First-principles data

Task: estimate the AFQMC result for NaHTe (P21/m).
Answer: cohesion energy 2.440 eV atom⁻¹

Q: What does r²SCAN give for CdPbO3 (R-3) (on the lattice of CdSnO3)?
A: The lowest q = 0 optical phonon frequency ν<sub>opt</sub> (minus sign if imaginary) is 92.72 cm⁻¹.

Task: estimate the GW (G0W0@r2SCAN) result for tetragonal KIn<sub>2</sub>ClBr<sub>2</sub> (I4/mmm, no. 139).
Answer: calculated smallest direct gap 2.919 eV

Q: What does r2SCAN+SOC give for trigonal ScGaAlN<sub>3</sub> (P-3m1, no. 164)?
A: The average volume per atom is 9.7 A^3/atom.

Task: estimate the PBEsol result for tetragonal Hf<sub>4</sub>ZnP (I422, no. 97) (remark: without LO-TO splitting).
Answer: highest phonon wavenumber at q = 0 (without LO–TO splitting) 288 cm⁻¹

Q: What does PBEsol give for tetragonal HfTiCN (I4<sub>1</sub>md, no. 109)?
A: The mean density of states in a window of roughly ±0.2 eV centred on E<sub>F</sub> is 0.293 states/eV per atom, the VRH shear modulus G is 196.3 GPa, the aggregate Young's modulus Y (VRH) is 473.1 GPa, the elastic stiffness c11 is 579.2 GPa, the elastic stiffness c12 is 117.1 GPa and the elastic stiffness c13 is 118.1 GPa.

Q: What does LDA give for tetragonal FrTl<sub>2</sub>TaO<sub>4</sub> (I-42m, no. 121)?
A: The E<sub>f</sub> is -1.97 eV atom⁻¹.

Q: What does r²SCAN give for tetragonal LuSi<sub>2</sub>NbO<sub>8</sub> (I-4m2, no. 119) (remark: doubtful)?
A: The conduction-band effective mass is 2.33 m₀.

Task: estimate the PBEsol result for cubic TiIrP (F-43m, no. 216).
Answer: average volume per atom 15.8 A^3/atom

Q: What does PBEsol give for tetragonal Bi<sub>2</sub>SnTe (I-42d, no. 122)?
A: The average volume per atom is 40.9 A^3/atom.

Q: What does r²SCAN give for monoclinic Ag<sub>2</sub>GeS<sub>3</sub> (Cc, no. 9) (+1% biaxial strain in (010), no Poisson relaxation)?
A: The E<sub>strain</sub> is 1.559 meV atom⁻¹ and the average of the two in-plane principal stresses (tension taken as positive) is 1.110 GPa.

Task: estimate the HSE06 result for YZrBi (P4/nmm).
Answer: lowest q = 0 optical phonon frequency ν<sub>opt</sub> (minus sign if imaginary) 68.45 cm⁻¹

Q: What does r²SCAN give for hexagonal SrCaNCl (P-6m2, no. 187)?
A: The energy relative to the P63mc phase is 0.31 meV atom⁻¹.

Q: What does r²SCAN give for orthorhombic Nb<sub>3</sub>Mo<sub>3</sub>RuCu (Pmm2, no. 25)?
A: The density is 9.585 g/cm3, the mean distance to the closest neighbouring atom is 2.565 Å, the unit-cell parameter a is 5.022 Å, the length of lattice vector b is 5.032 Å, the c-axis length is 5.013 Å and the ⟨d<sub>NN</sub>⟩ (Cu site, 12-fold coordination) is 2.812 Å.

Q: What does revPBE0 give for orthorhombic TiSiO<sub>4</sub> (Cmmm, no. 65) (keeping the SnSiO<sub>4</sub> lattice)?
A: The calculated energy band gap is 3.35 eV.

Task: estimate the r²SCAN result for Mg2PtAuSb2 (P-4m2).
Answer: bulk modulus B<sub>0</sub> 92 GPa